DFT results

Within rev-vdW-DF2, an ordered monolayer of the sulfonic acid C12H26O3S (R-SO3H → RSO3* + ½ H2, R = dodecyl) on clean Cu(100) (molecules packed at 4.51 per nm², 2 to a cell) (remark: this kind of calculation missed its lab check; such tilts were far too large) is found to have a mean tilt of the tails from the surface normal of 34.5 degrees.
An ordered monolayer of the aminosilane C8H21NSi (O-H* + R-SiMe2(NMe2) → O-SiMe2R* + HNMe2, R = butyl) on hydroxylated (0001) surface of α-quartz SiO2 (geminal silanols, 9.7 OH/nm²) (molecules packed at 1.95 per nm², 2 to a cell) was studied in rev-vdW-DF2 (remark: this kind of calculation missed its lab check; such tilts were far too large), where its mean tilt of the tails from the surface normal equals 62 degrees.
An ordered monolayer of the phosphonic acid C4H11O3P (R-PO(OH)2 → RPO3H* + ½ H2, R = butyl) on clean Ru(0001) (molecules packed at 4.54 per nm², 2 to a cell) was studied in rev-vdW-DF2 (remark: this kind of calculation missed its lab check; such tilts were far too large), where its mean tilt of the tails from the surface normal equals 44 degrees.
An ordered monolayer of the alkene C6H12 (Si-H* + R-CH=CH2 → Si-CH2CH2R*, R = butyl) on H/Si(111) (1 ML, on-top sites) (molecules packed at 5.21 per nm², 2 to a cell) was studied in rev-vdW-DF2 (remark: this kind of calculation missed its lab check; such tilts were far too large), where its mean tilt of the tails from the surface normal equals 11 degrees.